Calculated properties

an adlayer of HCOO on Co(0001), 0.85 nm² cell by rev-vdW-DF2 => work function (4.7 per nm²) 4.25 eV, mean Bader charge per adsorbate (4.7 per nm²) -0.63 e, work function (5.9 per nm²) 4.15 eV, mean Bader charge per adsorbate (5.9 per nm²) -0.61 e, work function (7.1 per nm²) 4.08 eV, mean Bader charge per adsorbate (7.1 per nm²) -0.60 e
gas-phase dissociation Hguan → (CH3)2NC(NH)NCH(CH3)2 + iPr, parent molecule: N,N'-diisopropyl-N'',N''-dimethylguanidine by ωB97M-V//ωB97X-D3(BJ) (remark: not checked against measurements) => bond dissociation energy at 0 K 3.33 eV
reaction Al(CH3)(Cp)* → Al(CH3)* + (Cp)* on Al/Ir-terminated IrAl(110) by rev-vdW-DF2 => Al-C distance in the transition state (breaking bond) 2.69 Å, magnitude of the transition state's imaginary frequency (rigid slab) 175 cm-1, net Bader charge on the adsorbate in the transition state 0.71 e, zero-point correction to the forward barrier -0.02 eV
Ru substituting for Al at the Σ3 (112)[1-10] symmetric tilt grain boundary in CsCl-type RuAl, one antisite atom per 0.87 nm² by r²SCAN (remark: not checked against measurements; the host has moments that may be an artifact) => Rice-Wang change in the work of separation per antisite atom (negative if embrittling) (antisite atom left where the cleavage finds it) 0.91 eV, change in the work of separation per area (antisite atom left where the cleavage finds it) 0.17 J/m², free-surface segregation energy from a substitutional site in bulk RuAl (negative if bound) (antisite atom left where the cleavage finds it) -0.08 eV
α-cristobalite SiO2(101) with 4.9 single silanols per nm², band of the bend of OH bonded to Si (the 2nd highest in wavenumber of 3 such; one mode per cell) at the reacting site after the step O-H* + SiMe2(NMe2)2 → O-SiMe(NMe2)2* + CH4, 1.6 nm² cell by rev-vdW-DF2 (remark: such values missed their lab check in r2SCAN+rVV10; the product may have lower forms) => harmonic wavenumber 1030 cm-1
the gas-phase reaction [Sb(OSiMe3)3]2 → 2 Sb(OSiMe3)3 by ωB97M(2)//PBE0-D3(BJ) (remark: not checked against measurements; the dimer is a loose pair) => dissociation enthalpy at 298 K 62.7 kJ/mol
the gas-phase reaction Ca(OMe)2 → Ca(OMe) + OMe by CCSD(T)//PBE0-D3(BJ) (remark: not checked against measurements) => bond dissociation enthalpy at 298 K 403.6 kJ/mol
chlorine-on-oxygen substitutional defect in amorphous indium-gallium-zinc oxide (In:Ga:Zn molar ratio of 1:3:6), O site, defect-free cell: d(O–Ga) = 1.85 Å, d(O–Zn) = 1.96, 2.05 Å, d(O–In) = 2.63 Å by HSE (remark: a learned potential made the glass; not checked against measurements; one site in one model) => reaction energy of filling the O vacancy (negative if favourable) (from ½Cl2, charge 0 when empty and +1 when filled, Fermi level at the conduction band minimum) -1.78 eV, reaction energy of filling the O vacancy (negative if favourable) (from ½Cl2, charge +2 when empty and +1 when filled, Fermi level at the conduction band minimum) -1.76 eV
gaseous POF2⁻, singlet, anion of: difluorooxophosphorus by ωB97X-D3(BJ) => zero-point energy 0.227 eV
Zn-Hf co-doped wurtzite Al0.75Sc0.25N with 8.33% Zn and 8.33% Hf on the cation sites, fully relaxed, single Al28Sc12Hf4Zn4N48 SQS by GGA-PBEsol => static permittivity perpendicular to c (at fixed strain) 10.38, static permittivity along c (at fixed strain) 15.02
gas-phase reaction Ru(CO)5 → Ru(CO)4 + CO by r2SCAN-D4//PBE0-D3(BJ) (remark: this method missed its lab check) => bond dissociation enthalpy at 298 K 151.0 kJ/mol
gas-phase DI process e⁻ + FeBr2(CO) → 2e⁻ + FeBr2⁺ + CO by ωB97M-V//ωB97X-D3(BJ) (remark: not checked against measurements) => thermochemical threshold energy at 0 K 10.52 eV
dissociation step *CHC → *CH + *C on the (211) facet of Rh by harmonic transition-state theory on optB88-vdW//rev-vdW-DF2 (remark: the same calculation in rev-vdW-DF2 missed its lab check on barriers) => log10 of the forward rate constant in s⁻¹ (200 °C) -2.4, log10 of the forward rate constant in s⁻¹ (300 °C) 0.3, log10 of the forward rate constant in s⁻¹ (400 °C) 2.3, log10 of the backward rate constant in s⁻¹ (300 °C, per site at unit coverages) 0.7
bare Pt(111) versus amorphous HfO2 with 6.7 OH per nm², initial uptake of MoO2Cl2 after the inhibitor acetylacetone (enol) (100 Pa; a layer with a one-molecule gap in each cell wherever it stays), precursor at 10 Pa by transition-state theory on r2SCAN+rVV10 (no better than guessing on published processes) (remark: this method missed its lab check on sticking probabilities; first steps on ideal surfaces, not a film's selectivity; one patch of a glass that a learned potential made; the limits are for a further step that takes 1 s or no time; this approach missed its lab check on selectivity; uptake on HfO2 is rough; uptake on Pt(111) may be too low) => lower limit of log10 of the uptake rate on Pt(111) over that on HfO2 (400 °C) -3.4, upper limit of log10 of the uptake rate on Pt(111) over that on HfO2 (400 °C) 0.1
a Si vacancy with added H near the interface of SiO2 on the polar faces of 4H-SiC, 3.2 Å into the 4H-SiC from interface 1, the Si face, (0001), of 4H-SiC against SiO2 by TASK (remark: one site in one model; shallow levels aren't counted; the passivant doesn't stay bonded at the defect; the defect moves or rebonds away from this site; a broken-symmetry spin state) => stable charge with the Fermi level at the VBM of 4H-SiC 3 e, stable charge with the Fermi level at the CBM of 4H-SiC -3 e
a 5-atom Al cluster on bare cubic TaN(100), distorted, lowest form found, unreacted with the surface by RPBE (remark: the same calculation in r2SCAN+rVV10 missed its lab check; a larger cell may hold a lower, longer shape; a soft, vacancy-free slab, unlike the real crystal) => binding energy per atom against isolated adatoms (positive if bound) 0.19 eV, energy to detach one atom as an isolated adatom 0.24 eV, energy per atom relative to the bulk metal 0.34 eV, binding energy per atom against free atoms (positive if bound) 2.82 eV, energy to split into adsorbed clusters of 3 and 2 atoms 0.20 eV
Si0.5Ge0.5(100)-(2×1), with one H on each dimer atom, reaction Si-H* + SiMe3(NMe2) → Si-SiMe3* + HNMe2 (ligand exchange on a hydrogen-ended surface), 1.22 nm² cell by r2SCAN+rVV10 (remark: not checked against measurements; one random arrangement of the alloy) => activation barrier (from the adsorbed state) 1.17 eV, transition-state energy (relative to the separated reactants) 0.73 eV, reverse barrier (from the adsorbed products) 0.94 eV, overall barrier (largest rise from any state to a later one, desorption included) 1.17 eV
the aqueous oxidation of the Ge-Si bond of Ge(OH)3-SiH3 (a cluster model of SiGe) by H2O2, 3 further explicit waters, etchant at 1 mol/L, multistep oxidation by LC-ωPBE-D3(BJ)/SMD//B3LYP-D4 (remark: this method missed its lab check) => Gibbs energy of the reactant complex relative to the separated reactants (25 °C) 21.3 kJ/mol, Gibbs energy of the first transition state relative to the separated reactants (Si-O forms and 2 H transfers, 25 °C) 77.6 kJ/mol, Gibbs energy of the first intermediate relative to the separated reactants (with the bond whole, 25 °C) 79.5 kJ/mol, Gibbs energy of the second transition state relative to the separated reactants (Ge-Si breaks and H transfer, 25 °C) 92.3 kJ/mol, Gibbs energy of the second intermediate relative to the separated reactants (with the bond broken and nothing in its place, 25 °C) 22.6 kJ/mol, Gibbs energy of the third transition state relative to the separated reactants (Si-O forms and H transfer, 25 °C) 72.1 kJ/mol
clean ruthenium (0001) surface, reaction Ru(dmbd)(CO)3 → C9H9O3Ru* + H* (by C-H scission; Ru(dmbd)(CO)3 = tricarbonyl(2,3-dimethylbutadiene)ruthenium) at a full inhibitor layer of ethanol (bound by EtOH → C2H5O* + ½ H2; 5.7 per nm²), less one molecule per cell,, lateral cell area 1.57 nm², under 10 Pa of gas by transition-state theory on optB88-vdW//r2SCAN+rVV10 (remark: not checked against measurements; an unconfirmed saddle; the inhibitors move aside, over an unknown barrier; with estimated vibrations) => log10 of the rate constant of the reaction from the adsorbed state in s⁻¹ (250 °C) -2.0
vacancy-compensated Gd-doped Pca2₁ HfO2, Gd on 6.25% of cation sites and vacancies on 1.56% of O sites, (111) film, +2% biaxial strain, Hf30Gd2O63 SQS cell, single domain, axis 1 = long axis, axis 3 ∥ P (fluorite reference) by GGA-PBEsol (remark: not checked against measurements) => elastic constant C11 285 GPa, elastic constant C22 356 GPa, elastic constant C33 356 GPa, elastic constant C23 108 GPa, elastic constant C13 78 GPa, elastic constant C12 103 GPa
clean (100)-oriented TiN surface, reaction [C4H7O]* + MoCl5 → Cl* + [C4H7O]MoCl4* at a full inhibitor layer of butanal (bound by butanal → C4H7O* + ½ H2; 5.6 per nm²), simulation cell cross-section 1.78 nm² by r2SCAN+rVV10 (remark: not checked against measurements; other bonds change too) => reaction energy (from the separated reactants to the adsorbed products) -2.57 eV
F-loss channel forming MoO2Cl⁻ in DEA to gaseous MoO2FCl by B2GP-PLYP-D3(BJ)//ωB97X-D3(BJ) (remark: not checked against measurements; a ground state's spin is unsure) => thermochemical threshold energy at 0 K 3.36 eV
gas-phase reaction GaF3(NHMe2) → GaF3 + HNMe2 by r2SCAN-D4//PBE0-D3(BJ) (remark: this method missed its lab check) => bond dissociation enthalpy at 298 K 179.3 kJ/mol
a-SiN:H with 20 at.% H (Si44N62H26 model), reaction Si-N + H2O → Si-OH + H-N of one molecule with one Si-N bond, one bond chosen as representative, 1.8 Å long, coordination 4 N at the attacked Si and 3 Si at the leaving N, angles to the bond at that N 113° and 140° by r2SCAN+rVV10 (remark: the glass is a bond-switching model; includes a lasting rearrangement of the glass) => zero-point correction to the energy of the molecule beside the bond before it reacts (relative to the free gas and the empty glass) 0.12 eV
electron-impact fragmentation of FeCl2(CO) gas into the cation FeCl(CO)⁺ and the atomic anion Cl⁻ by r2SCAN-D4//ωB97X-D3(BJ) (remark: not checked against measurements) => thermochemical threshold energy at 0 K 8.37 eV
amorphous InGaZnO_x (In/Ga/Zn molar ratio 3/1/2), O atom (bonded to 2 In, 1 Ga and 1 Zn; 3.91 Å from the defect) at an O vacancy (charge +2; the missing O was bonded to 1 In and 3 Zn; nearest metals Zn at 2.2 Å, In at 2.3 Å, Zn at 2.5 Å, Zn at 2.5 Å and Zn at 3.4 Å) by LAK on r2SCAN geometries (remark: such values missed their lab check; a learned potential made the glass) => quadrupole coupling C_Q of ¹⁷O 2.50 MHz
Mo2C (space group Pbcn), r2SCAN structure, axes a < c < b by r2SCAN + SOC + Boltzmann transport with a constant mean free path (remark: not checked against measurements) => transverse orbital magnetoresistance Δρ/ρ (averaged over three axes, with field times mean free path at 100 T nm) 3.2 %, transverse orbital magnetoresistance Δρ/ρ (averaged over three axes, with field times mean free path at 1000 T nm) 64 %, longitudinal orbital magnetoresistance Δρ/ρ (averaged over three axes, with field times mean free path at 100 T nm) 1.4 %, longitudinal orbital magnetoresistance Δρ/ρ (averaged over three axes, with field times mean free path at 1000 T nm) 24 %
amorphous ternary oxide containing gallium and zinc in a mole ratio of 1 to 5, Zn atom (bonded to 4 O; 3.00 Å from the defect) at interstitial H (charge -1; as H on metal; nearest metals Zn at 1.6 Å, Zn at 2.7 Å, Zn at 2.8 Å, Zn at 3.0 Å and Zn at 3.2 Å) by LAK on r2SCAN geometries (remark: such values missed their lab check; a learned potential made the glass; usually not the lowest form at this charge; includes a lasting rearrangement of the glass) => quadrupole coupling C_Q of ⁶⁷Zn 32.8 MHz
vacancy-compensated Ca-doped Pca2₁ HfO2, Ca on 3.12% of cation sites and vacancies on 1.56% of O sites, (111) film biaxially strained by -2%, one Hf31CaO63 SQS, P reversal in 32 f.u., lowest path found, path unconstrained by GGA-PBEsol (remark: not checked against measurements) => switching barrier 26.7 meV per formula unit
monoclinic zirconia (space group P2_1/c), vacancy on the Zr sublattice, charge state -4, free-carrier scattering neglected, defect concentration 1 × 10²⁰ cm⁻³, directionally averaged by r2SCAN + T-matrix and Boltzmann transport (remark: this method missed its lab check on dopants that give free carriers; the defect's scattering is probably a little low; the change in the bonds probably reaches beyond the atoms calculated; the host's anharmonic force constants fit less well than usual; a lower structure may have been missed; this charge state may not be the stable one) => reduction of the lattice thermal conductivity at 300 K 34 %, added thermal resistivity at 300 K 47 m K/kW
melt-quenched amorphous InGaZnO4 (quench rate 270 K/ps), O atom (bonded to 2 Ga at 1.80 Å), no defects, quench #5 by HSE06 on r2SCAN geometries (remark: such values missed their lab check; a learned potential made the glass; the sign means little, as η is near 1) => quadrupole coupling C_Q of ¹⁷O -4.19 MHz
the gas-phase reaction Y(OMe)3 → Y(OMe)2 + OMe by ωB97M-V//PBE0-D3(BJ) (remark: not checked against measurements) => bond dissociation enthalpy at 298 K 460.0 kJ/mol, Gibbs energy of reaction at 298 K and 1 bar 418 kJ/mol, Gibbs energy of reaction at 500 K and 1 bar 387 kJ/mol, Gibbs energy of reaction at 700 K and 1 bar 356 kJ/mol